Na2SrSnS4 (space group I-42m) by r2SCAN -> hole mass (harmonic mean over directions) 0.962 m_e